First-principles data

- hexagonal LiCl [P63/mmc, No. 194], (11-20) facet, slab thickness = 10.6 Å: rMGGAC IP 8.45 eV